With r2SCAN, we obtain for a substitutional fluorine impurity (F_O) in an amorphous oxide of In and Ga in the atomic ratio 1:1 (fluorine incorporated as fluoride, bridging two gallium atoms at 1.98 and 2.07 Å, defect charge +1) (remark: a learned potential made the glass) a highest harmonic frequency from a partial Hessian of the defect atoms only of 320 cm-1 and a Bader partial charge on that fluorine of -0.80 e.
Calculations on O interstitial in an amorphous In-Zn mixed oxide (In:Zn = 5:1 by moles of metal) (charge -2, as an oxide ion, with O bonded to In at 2.08 Å, In at 2.20 Å, In at 2.26 Å, In at 2.27 Å) with r2SCAN (remark: a learned potential made the glass) yield a highest harmonic frequency from a partial Hessian of the defect atoms only of 529 cm-1 and a Bader partial charge on that oxygen of -1.28 e.
With r2SCAN, we obtain for Cl interstitial in amorphous In-Ga-Zn-O (In:Ga:Zn = 2:1:1) (charge -1, as a chloride ion, with Cl bonded to Zn at 2.33 Å, Zn at 2.60 Å) (remark: a learned potential made the glass) a highest harmonic frequency from a partial Hessian of the defect atoms only of 235 cm-1 and a Bader partial charge on that chlorine of -0.67 e.
With r2SCAN, we obtain for nitrogen incorporated in place of oxygen in an amorphous oxide of In, Ga and Zn in the atomic ratio 1:1:2 (-1 charge state, nitride N coordinated by one Ga (1.85 Å) and three Zn (1.87, 1.92, 1.94 Å)) (remark: a learned potential made the glass) a highest harmonic frequency from a partial Hessian of the defect atoms only of 694 cm-1 and a Bader partial charge on that nitrogen of -1.56 e.
With r2SCAN, we obtain for Cl interstitial in an amorphous In-Ga mixed oxide (In:Ga = 2:1 by moles of metal) (charge -1, as a chloride ion, with Cl bonded to Ga at 2.33 Å, In at 2.64 Å, In at 2.92 Å) (remark: a learned potential made the glass) a highest harmonic frequency from a partial Hessian of the defect atoms only of 289 cm-1 and a Bader partial charge on that chlorine of -0.65 e.
Calculations on fluorine incorporated in place of oxygen in a low-density amorphous InGaZnO₄ network (mass density 5.24 g/cm³) (charge +1, as a fluoride ion, with F bonded to Ga at 1.90 Å, Zn at 2.06 Å, In at 2.62 Å) with r2SCAN (remark: a learned potential made the glass) yield a highest harmonic frequency from a partial Hessian of the defect atoms only of 429 cm-1 and a Bader partial charge on that fluorine of -0.80 e.
With r2SCAN, we obtain for F interstitial in amorphous In-Ga-Zn-O (In:Ga:Zn = 1:3:2) (charge -1, as a fluoride ion, with F bonded to Zn at 2.07 Å, Zn at 2.11 Å, In at 2.16 Å) (remark: a learned potential made the glass) a highest harmonic frequency from a partial Hessian of the defect atoms only of 373 cm-1 and a Bader partial charge on that fluorine of -0.80 e.
With r2SCAN, we obtain for fluorine incorporated in place of oxygen in an amorphous oxide of In, Ga and Zn in the atomic ratio 4:2:3 (charge -1, as a fluoride ion, with two electrons trapped near it, with F bonded to Zn at 2.00 Å, Zn at 2.02 Å, Zn at 2.13 Å) (remark: a learned potential made the glass; in a larger cell the conduction band may take its electrons) a highest harmonic frequency from a partial Hessian of the defect atoms only of 383 cm-1 and a Bader partial charge on that fluorine of -0.80 e.
With r2SCAN, we obtain for a substitutional fluorine impurity (F_O) in an amorphous oxide of In and Zn in the atomic ratio 1:3 (charge +1, as a fluoride ion, with F bonded to Zn at 2.09 Å, In at 2.10 Å, Zn at 2.16 Å) (remark: a learned potential made the glass) a highest harmonic frequency from a partial Hessian of the defect atoms only of 412 cm-1 and a Bader partial charge on that fluorine of -0.79 e.
With r2SCAN, we obtain for one H2O inserted into the amorphous In₂O₃ network as either an intact molecule or a pair of hydroxyls (charge 0, as two hydroxyls, with O bonded to In at 2.19 Å, In at 2.20 Å, In at 2.62 Å, and O bonded to In at 2.21 Å, In at 2.23 Å) (remark: a learned potential made the glass) a highest harmonic frequency from a partial Hessian of the defect atoms only of 3677 cm-1 and a mean QTAIM charge of those O atoms of -1.27 e.
Calculations on interstitial F in amorphous Ga-Zn oxide (Ga:Zn = 2:1) (charge -1, as a fluoride ion, with F bonded to Ga at 1.91 Å, Zn at 1.96 Å) with r2SCAN (remark: a learned potential made the glass) yield a highest harmonic frequency from a partial Hessian of the defect atoms only of 459 cm-1 and a Bader partial charge on that fluorine of -0.80 e.
Calculations on O interstitial in an amorphous In-Ga mixed oxide (In:Ga = 1:2 by moles of metal) (charge -2, as an oxide ion, with O bonded to Ga at 1.90 Å, Ga at 2.01 Å, In at 2.15 Å, In at 2.31 Å) with r2SCAN (remark: a learned potential made the glass) yield a highest harmonic frequency from a partial Hessian of the defect atoms only of 618 cm-1 and a Bader partial charge on that oxygen of -1.33 e.
With r2SCAN, we obtain for F interstitial in amorphous In-Ga-Zn-O (In:Ga:Zn = 1:2:1) (fluorine incorporated as fluoride, bridging two gallium atoms at 1.89 and 2.21 Å, defect charge -1) (remark: a learned potential made the glass) a highest harmonic frequency from a partial Hessian of the defect atoms only of 404 cm-1 and a Bader partial charge on that fluorine of -0.79 e.
With r2SCAN, we obtain for Cl interstitial in amorphous In-Ga-Zn-O (In:Ga:Zn = 2:3:1) (charge -1, as a chloride ion, with Cl bonded to In at 2.48 Å, In at 2.70 Å, In at 2.76 Å) (remark: a learned potential made the glass) a highest harmonic frequency from a partial Hessian of the defect atoms only of 290 cm-1 and a Bader partial charge on that chlorine of -0.64 e.
With r2SCAN, we obtain for a-Ga₂O₃:F_i (fluorine incorporated as fluoride, bridging two gallium atoms at 1.94 and 2.13 Å, defect charge -1) (remark: a learned potential made the glass) a highest harmonic frequency from a partial Hessian of the defect atoms only of 416 cm-1 and a Bader partial charge on that fluorine of -0.81 e.
With r2SCAN, we obtain for one absorbed water molecule (undissociated or split into a hydroxyl pair) in an amorphous oxide with cation ratio In:Ga:Zn = 3:2:1 (charge 0, as two hydroxyls, with O bonded to Ga at 1.85 Å, In at 2.07 Å, and O bonded to Ga at 1.98 Å, In at 2.22 Å, In at 2.53 Å) (remark: a learned potential made the glass) a highest harmonic frequency from a partial Hessian of the defect atoms only of 3740 cm-1 and a mean QTAIM charge of those O atoms of -1.29 e.
Calculations on O interstitial in amorphous In-Ga-Zn-O (In:Ga:Zn = 10:1:1) (charge -2, as an oxide ion, with O bonded to In at 2.06 Å, In at 2.07 Å, In at 2.16 Å) with r2SCAN (remark: a learned potential made the glass) yield a highest harmonic frequency from a partial Hessian of the defect atoms only of 587 cm-1 and a Bader partial charge on that oxygen of -1.30 e.
Calculations on N on O's site in amorphous In-Ga-Zn oxide (In:Ga:Zn = 1:1:4) (charge -1, as a nitride ion, with N bonded to Ga at 1.88 Å, Zn at 1.92 Å, Zn at 1.95 Å, Zn at 2.02 Å) with r2SCAN (remark: a learned potential made the glass) yield a highest harmonic frequency from a partial Hessian of the defect atoms only of 672 cm-1 and a Bader partial charge on that nitrogen of -1.55 e.
With r2SCAN, we obtain for a substitutional fluorine impurity (F_O) in an amorphous oxide of In and Zn in the atomic ratio 2:1 (charge state +1, F⁻ ion bound to In (2.19 Å), In (2.30 Å) and In (2.33 Å)) (remark: a learned potential made the glass) a highest harmonic frequency from a partial Hessian of the defect atoms only of 361 cm-1 and a Bader partial charge on that fluorine of -0.80 e.
Calculations on one added water molecule (whole or as two hydroxyls) in amorphous In-Ga oxide (In:Ga = 3:1) (charge 0, as two hydroxyls, with O bonded to Ga at 1.85 Å, In at 2.14 Å, and O bonded to In at 2.13 Å, In at 2.63 Å) with r2SCAN (remark: a learned potential made the glass) yield a highest harmonic frequency from a partial Hessian of the defect atoms only of 3458 cm-1 and a mean QTAIM charge of those O atoms of -1.30 e.
Calculations on Cl interstitial in amorphous In-Ga-Zn-O (In:Ga:Zn = 3:1:1) (charge -1, as a chloride ion, with Cl bonded to In at 2.56 Å, Zn at 2.85 Å, In at 2.93 Å) with r2SCAN (remark: a learned potential made the glass) yield a highest harmonic frequency from a partial Hessian of the defect atoms only of 253 cm-1 and a Bader partial charge on that chlorine of -0.69 e.
With r2SCAN, we obtain for F on O's site in amorphous In-Ga-Zn oxide (In:Ga:Zn = 5:1:6) (charge +1, as a fluoride ion, with F bonded to In at 2.10 Å, In at 2.20 Å, Zn at 2.34 Å) (remark: a learned potential made the glass) a highest harmonic frequency from a partial Hessian of the defect atoms only of 417 cm-1 and a Bader partial charge on that fluorine of -0.80 e.